Calculated properties

| formula | space group | system | experimental value | functional | remark | work function [eV] |
|---|---|---|---|---|---|---|
| TeS3 | Im-3m | (111) surface, 4.8 Å film | - | DFT (PBE) | - | 5.87 |
| tetragonal SrCo₂Ge₂ (strontium cobalt germanide) | I4/mmm | (101) face, thickness t = 7.5 Å | - | DFT (PBE) | - | 3.98 |
| ordered W₀.₅Mo₀.₅Se₂ | - | P atom occupying a Se lattice site (PSe) (next to 2 Mo and 1 W) in a sheet, 1/24 substitution | - | DFT (PBEsol) | doubtful | 5.26 |
| orthorhombic Ti-W compound TiW | Cmmm | (010) face, thickness t = 13.7 Å | - | DFT (PBEsol) | - | 4.66 |
| ZrAsBr | - | O atom occupying a Br lattice site (OBr) in a sheet, 1/12 substitution | - | DFT-LDA | doubtful | 5.08 |
| cubic PdTe₂ (palladium telluride) | Pa3̄ | (111) face, thickness t = 7.6 Å | - | DFT (PBE) | - | 4.81 |
| Sn-Cu compound SnCu | - | slab cut parallel to the (101̄0) plane, with a thickness of about 11 Å | - | DFT (PBEsol) | - | 4.39 |
| TiN (titanium nitride) | - | (001) face, thickness t = 4.2 Å | TiN (Fm-3m): work function 4.6 eV | RPBE | - | 2.20 |
| rhombohedral TiTaC₂ (titanium tantalum carbide) | R3̄m | (101̄0) face, thickness t = 5.4 Å | - | DFT (PBEsol) | - | 4.25 |
| hexagonal MoSiC₂ | P6₃mc | (112̄0) face, thickness t = 4.7 Å | - | DFT (PBE) | - | 4.67 |
| monoclinic HfSnS₂Se₂ | Pm | isolated sheet, 2 ML | - | r2SCAN+rVV10 | doubtful | 6.17 |
| B27 TiSi | - | (100) face, thickness t = 13.1 Å | - | DFT (PBEsol) | - | 3.00 |
| orthorhombic RhTe₂ (rhodium telluride) | Pnnm | (100) face, thickness t = 8.1 Å | - | DFT (PBEsol) | - | 4.64 |
| rhombohedral In₂NSb | R3m | (112̄0) face, thickness t = 7.8 Å | - | RPBE | - | 3.88 |
| SnSb (tin antimonide) | - | slab cut parallel to the (100) plane, thickness ~15 Å, Si replacing the outermost Sn atoms | - | DFT (PBEsol) | - | 4.58 |
| TaC (tantalum carbide) | - | slab cut parallel to the (110) plane, with a thickness of about 8 Å | - | r2SCAN meta-GGA | - | 4.18 |